When the addition channel of the gas-phase MoO₂Br₂ + HCOOH reaction leading to MoO(HCOO)(OH)Br₂ is calculated with ωB97X-D3(BJ), the ΔS‡ (298 K, 1 bar, singlet path, vs. separated reactants) is -182.4 J/(mol K) and the ZPVE term in the enthalpy barrier for the singlet channel with respect to infinitely separated reactants is 1.5 kJ mol⁻¹. When a-In-Ga-Zn-O (In:Ga:Zn = 1:3:2) containing an H_i defect is calculated with HISS (remark: a learned potential made the glass; the activation energy is too high, to judge by measurements), the standard deviation over samples of the long-range migration barrier from the deepest site, charge +1 is 0.15 eV. We ran PBEsol ΔSCF on r2SCAN+rVV10 geometries on a Si atom (in C3H9Si; bonded to 3 C, and to O of the surface) of reacted SiMe3(OMe) (split into C3H9Si (on O) and CH3O (on Zr)) on clean monoclinic ZrO₂(-111) surface (surface coverage 0.75 nm⁻²) (remark: not checked against measurements; other products may be lower) and found that its core-level Si 2p3/2 binding-energy shift (relative to Si bonded to O and 3 C in gaseous SiMe3(OMe)) is -0.35 eV. When an O atom (bonded to 3 In and 1 Zn; 3.29 Å from the defect) at interstitial H (charge +1; as a hydroxyl; nearest metals In at 2.6 Å, In at 2.7 Å, In at 2.8 Å, In at 2.9 Å and In at 3.0 Å) in amorphous InZnO_x (In/Zn = 5/1) is calculated with r2SCAN meta-GGA (remark: such values missed their lab check; a learned potential made the glass), the ¹⁷O C_Q is 2.43 MHz and the quadrupolar asymmetry is 0.59.